DFT results

compound; symmetry; system; method; result
Zn4GeTe5; Imm2; -; HSE06; calculated minimum direct band gap 1.87 eV
Li2La8Si6O25; P3; -; derived from HSE06, and from the study of self-trapping (r2SCAN, with the carrier's self-interaction removed); calculated band gap Eg less the depth of the STH state 3.04 eV
wolframite-type GaTaO4; P2/c; (010) surface; r2SCAN; ionization energy 7.64 eV
Nb7LaO19; P-6c2; -; r2SCAN; magnetic moment 0.00 Bohr magnetons per atom